Calculated properties

crystal  symmetry  system  functional  remark  result  experimental value
Au2Cu2SnSb  I4mm  (100) surface, 4.2 Å film  HSE06  doubtful  electronic density of states near the Fermi level (within about 0.2 eV) 0.145 states/eV per atom  -
laurionite-type HPbOI  -  -  r2SCAN  -  theoretical widest DOS gap near the Fermi level EF 3.242 eV; theoretical gap between the highest occupied and lowest unoccupied levels 3.242 eV  -
VAg2BaSe2S2  C2  -  AM05  -  theoretical band-gap energy 0.00 eV  -
ZnCaBaSe3  Cmcm  Na-for-Ca substitution, substitution level 1/6  MACE-MPA-0 (machine-learned potential)  -  substitution energy E_sub 2.14 eV  -
Mn2Ti7  C2/m  -  SevenNet-0 (machine-learned potential)  -  minimum optical phonon frequency ω_min at the Γ point (imaginary modes negative) 64.96 cm-1  -
Au2Ba4S4BrCl  P2/m  -  LDA  doubtful: it includes the strain energy of another functional's geometry  formation enthalpy -1.76 eV per atom  -
Sn2Ni3Sb  Cmcm  (100) face, t_film = 11.8 Å  r2SCAN  -  surface formation energy 1.34 J/m2  -
NiAs-type AlP  -  (11-20) face, t_film = 5.4 Å  WC  -  electronic density of states near the Fermi level (within about 0.4 eV) 0.351 states/eV per atom  -
Al6CuTi7  P2/m  neutral Al vacancy (site 3 of 3), 28-atom supercell, referenced to the pure elements  HSE06  doubtful: it includes the strain energy of another functional's geometry  defect formation energy 3.13 eV  -
GaIn4P5  I-4m2  (100) face, t_film = 6.1 Å  HSE06  -  theoretical Eg (direct) 1.513 eV  bulk Ga0.2In0.8P (alloy, F-43m): band gap 1.54 eV (single crystal, 300 K, direct, absorption)
Mo4WN5  P-6m2  neutral Mo vacancy (site 1 of 2), 40-atom supercell, referenced to the pure elements  r²SCAN+SOC  doubtful: the cells may differ in a second way, such as a distortion that only some of them made, so their differences needn't come from the stated change  defect formation energy -0.60 eV  -
Hf3Zr3GaBi2  P-62m  -  PBEsol  -  electronic density of states near the Fermi level (within about 0.4 eV) 0.426 states/eV per atom  -
CdZn2Mg2O5  Imm2  -  r2SCAN  -  alloy formation enthalpy from the Imm2 parent compounds Mg2Zn3O5 and Mg2Cd3O5 5.762 meV per atom  -
CrBaS3  P6_3/mmc  -  HSE06  -  theoretical band-gap energy 0.00 eV  -
BiLa2O2  I4/mmm  Ca-for-La substitution, substitution level 1/10  r2SCAN  -  substitution energy E_sub 1.39 eV  -
ScNbO4  C2/m  (110) surface, 7.4 Å film  HSE06  -  ⟨dNN⟩ 1.895 Å; distance between the top and bottom atomic planes of the slab 6.509 Å; minimum interatomic distance 1.818 Å  -